Crystal	Symmetry	System	Method	Result
monoclinic NiAl5(100)	C2/m	t_film = 20.0 Å	LDA	work function 4.17 eV
Pt2Al3	-	film, in (10-10) orientation,, ≈11-Å-thick layer	PBEsol	density of states within about 0.2 eV of the Fermi level 0.287 states/eV per atom
orthorhombic LiMgVO4	Cmcm	neutral antisite Mg on the vanadium sublattice, 28 atoms per supercell	PBEsol+U	largest spin moment on one atom 0.723 μB
Ti2InC MAX phase(11-20)	-	t_film = 7.8 Å	PBEsol	work function 3.44 eV
rhombohedral SnGeSSe(11-20)	R3m	t_film = 6.0 Å	LDA	electron affinity 4.41 eV
tetragonal Zr2PdZn	P4/mmm	-	PET-OMat-S (machine-learned potential)	volume 18.7 Å³ per atom
trigonal K3AgCr2O8	P-3m1	-	MACE-MPA-0 (machine-learned potential)	volume 17.1 Å³ per atom
rhombohedral GeSi3	R3m	neutral Ge vacancy, +1.5% biaxial strain in the (0001) plane (cubic {111}), 28-atom supercell	r²SCAN	largest spin moment on one atom 0.153 μB